beta-BaZrF6, +3% biaxial strain parallel to (001) | GW (G0W0 from HSE06) | calculated direct gap Eg,dir: 10.97 eV
barium sulfide BaS2 in I4/mcm, No. 140, in the SrS2 lattice | LDA | calculated direct gap Eg,dir: 1.380 eV
Li7O2I3 in I4/mmm, No. 139 | PBEsol | calculated direct gap Eg,dir: 4.202 eV
9R-ZnS in R3m | evGW@r2SCAN | calculated direct gap Eg,dir: 4.090 eV [measured: ZnS (zincblende, F-43m): band gap = 3.66 eV (300 K, direct)]
cesium calcium indium chloride CsCa2InCl6 in R3, No. 146 | r²SCAN | calculated direct gap Eg,dir: 4.465 eV
hafnium tin oxide HfSn2O6 in P-31m, No. 162, uniaxially strained by -1.2% along [0001] | PBEsol | calculated direct gap Eg,dir: 2.827 eV
bismuth sulfide Bi2S3 in R-3c, No. 167, uniaxially strained by +1.6% along [0001] | rev-vdW-DF2 | calculated direct gap Eg,dir: 1.318 eV [measured: Bi2S3 (Pnma): smallest direct gap = 1.7 eV (electrodeposited film)]
TlNO3 in R3m, No. 160 | TASK | calculated direct gap Eg,dir: 4.166 eV
lanthanum scandium indium nitride LaScInN3 in Imm2, No. 44, in the YScInN3 lattice | r2SCAN+rVV10 | calculated direct gap Eg,dir: 1.043 eV
ZnAl2SiP4 in I-42m, No. 121 | HSE06 | calculated direct gap Eg,dir: 2.160 eV
CdHgZnSe3 in Pmm2, on the lattice of CdHgZnS3 | PBEsol0 | calculated direct gap Eg,dir: 1.846 eV
MgPbP2O8 in C2/m | r²SCAN | calculated direct gap Eg,dir: 1.737 eV
wurtzite GaN in P63mc, +6.75% shear strain between [1-100] and [11-20] | PBEsol | calculated direct gap Eg,dir: 1.665 eV [measured: unstrained GaN (P63mc): band gap = 3.3 eV (298 K)]
MgAl2O4 spinel | LMBJ | calculated direct gap Eg,dir: 7.713 eV
Ca3Al2Te6 in R3, -2% biaxial strain in the (0001) plane | DD-RSH-CAM | calculated direct gap Eg,dir: 2.054 eV
SrSeS in Cmcm, No. 63, in the BaSeS lattice | HSEsol | calculated direct gap Eg,dir: 1.998 eV
lithium scandium arsenide Li3ScAs2 in P-3m1, No. 164 | r²SCAN (remark: doubtful: the gap is so narrow that the bands may be crossed or inverted) | calculated direct gap Eg,dir: 0.902 eV
SnPbSi2O8 in P2/m, No. 10 | HSE06 | calculated direct gap Eg,dir: 2.570 eV
PbSiS2Se2 in C2, No. 5 | DD-PBE0 | calculated direct gap Eg,dir: 1.425 eV
silver zinc aluminum sulfide AgZn2AlS4 in I-42m, No. 121, in the NaZn2AlS4 lattice | DSH | calculated direct gap Eg,dir: 3.542 eV
silver scandium selenide AgScSe2 in I-42d, No. 122, in the AgInSe2 lattice | r2SCANh | calculated direct gap Eg,dir: 2.894 eV
strontium titanium oxide SrTiO3 in P21/m, No. 11, uniaxially strained by +3% along [001] | HISS | calculated direct gap Eg,dir: 6.696 eV [measured: unstrained SrTiO3 (cubic perovskite, Pm-3m): smallest direct gap = 3.75 eV (Γ-Γ)]
aluminum zirconium oxide Al2ZrO5 in Cmcm, No. 63, (001)-plane biaxial strain: +1%, cell clamped out of plane | GW (G0W0 from r2SCAN) | calculated direct gap Eg,dir: 7.179 eV
perovskite BiInO3 in Pna21, No. 33, (010)-plane biaxial strain: +1.5%, cell clamped out of plane | r2SCAN0 | calculated direct gap Eg,dir: 5.338 eV